Simulation summary

vdW-DF-cx gives the La-Ti-Ni compound LaTi2Ni [P4/mmm] (remark: doubtful) a mean magnitude of the group velocity on the Fermi surface of 2.211 10⁵ m/s.
HSE06 gives KTlGeCl5Br [Imm2] (in the RbTlGeCl5Br lattice) a calculated lowest direct band-gap energy E_dir of 2.860 eV.
PBEsol predicts that barium scandium silver oxide (Ba2ScAgO4) [P4/mmm] has an E_form of -2.55 eV/atom.
PBEsol predicts that barium chromium nickel arsenide (BaCrNiAs2) [I-4m2] (at 4 gigapascals) has a lowest optical-branch frequency at the BZ center (negative for an imaginary mode) of 103.1 cm^-1.
HSE06 gives Hf2Mo3VC6 [P3m1] a near-Fermi-level density of states (DOS, window half-width ≈ 0.4 eV) of 0.309 states/eV per atom.
r²SCAN gives Ti3Si3Mo2Ru4 [I4/mmm] a cell volume per atom of 13.7 Å^3/atom.
HSE12 gives Ge2Sn4Se5Te [P3m1] (-1.5% biaxial strain in the (11-20) plane) a calculated bandgap of 0.40 eV.
LDA predicts that ScAsO3 [R3m] has a calculated bandgap of 3.91 eV.